We ran HSE06 on r2SCAN geometries on an O atom (bonded to 1 In, 1 Ga and 2 Zn; 2.54 Å from the defect) at an O vacancy holding two H (charge +2; as one H on metal and a hydroxyl; the missing O was bonded to 2 Ga and 1 Zn; nearest metals Ga at 1.8 Å, Zn at 2.0 Å, Ga at 2.7 Å, Zn at 3.1 Å and Zn at 3.6 Å) in amorphous InGaZnO4 of low density (5.24 g/cm³) (remark: such values missed their lab check; a learned potential made the glass) and found that its quadrupole coupling C_Q of ¹⁷O is 1.12 MHz.